| Crystal | Symmetry | System | Functional | Remark | Result |
|---|---|---|---|---|---|
| MnCu3 | Pm-3m | Cu migration by the vacancy mechanism, path: the easiest | r²SCAN on a learned potential's paths | - | migration barrier 0.73 eV |
| polar orthorhombic hafnium oxide | - | migration of the N_O–V_O pair, q=+1 | HSE06 | - | E_mig along [0 0 1] 1.30 eV; maximum E_saddle among steps that move the dopant 1.30 eV |
| zinc-blende gallium antimonide | - | Pt diffusing interstitially, q=0 | RPA+ on HSE06's orbitals | - | migration energy barrier for 3D percolation 0.52 eV |
| hexagonal boron nitride | - | Cr diffusing interstitially, q=0 | r²SCAN | At the highest saddle the closed shell isn't the lowest electronic state; If the spin changes on the way, to 4 unpaired electrons, the barrier in r2SCAN could be as low as 0.35 eV; If the spin changes on the way, to 4 unpaired electrons, the barrier in HSE06 could be as low as 0.19 eV; If the spin changes on the way, to 2 unpaired electrons, the barrier in r2SCAN in the smaller cell could be as low as 1.31 eV | energy barrier for migration within the (0 0 1) plane 2.17 eV |
| bixbyite scandium oxide | - | Ru diffusing interstitially, q=+2 | r²SCAN | At the highest saddle the closed shell isn't the lowest electronic state; If the spin changes on the way, to 2 unpaired electrons, the barrier in r2SCAN could be as low as 3.01 eV; If the spin changes on the way, to 2 unpaired electrons, the barrier in HSE06 could be as low as 3.08 eV | migration energy (E_m) for three-dimensional transport 3.60 eV |
| ordered zinc-blende SiGe | - | Ag diffusing interstitially, q=+1 | CCSD(T) embedded in RPA+ | The region's orbitals weren't clearly set apart from the rest in both structures, so the two regions may not be alike; The program warned of embedding_orbital_count_uncertain | migration energy barrier for 3D percolation 0.35 eV |
| rhombohedral NbTi3C2 | R-3m | V_Ti migration, path: the easiest | r²SCAN on a learned potential's paths | - | migration barrier 2.56 eV |
| zinc-blende ZnTe | - | Br diffusing interstitially, q=-1 | r²SCAN | - | migration energy (E_m) for three-dimensional transport 0.90 eV |
| InGaAs2 | - | Ar migration by the interstitial mechanism, ordered zinc-blende, charge 0 | HSE06 | In r2SCAN, at the highest saddle, a mostly filled level lies 0.19 eV above the host's conduction edge, so with that method's gap the defect may not hold this charge there | (0 0 1) in-plane migration barrier 0.87 eV |
| monoclinic Ga4SrO7 | C2/c | V_Sr migration, ion charge: 2, path: the easiest | r²SCAN on a learned potential's paths | - | migration barrier 3.44 eV |
| zircon-type hafnium silicate | - | Ge diffusing interstitially, q=+4 | r²SCAN | r2SCAN's barrier changed by +0.46 eV from the smaller supercell to the larger, so it may not be converged in the cell's size | E_mig along [0 0 1] 1.26 eV; upper limit on E_mig for 3D diffusion 2.31 eV |
| Ca2Hf7O16 | R-3 | Ca migration by the interstitial mechanism, charge: 2, path: the easiest | r²SCAN on a learned potential's paths | - | migration barrier 1.47 eV |